Simulation summary

am-Al2O3 with a surface OH concentration of 7.2 per nm², Si atom (bonded to 4 Cl, and to O of the surface) of intact adsorbed SiCl4, adsorbate coverage of 0.90 per nm² by HSE06 ΔSCF on r²SCAN+rVV10 geometries (remark: not checked against measurements; one small patch, and a learned potential made the glass; the surface is metastable, as it has a lower form; a bond of the surface opens) -> Si 2p3/2 binding energy shift relative to Si bonded to 4 Cl in gas-phase SiCl4 -1.52 eV